DFT results

F$_6$In$_2$Zr [C2/m], uniaxial strain ε = -1% along [100] by DFT-PBEsol → calculated E$_{gap}$ 2.6 eV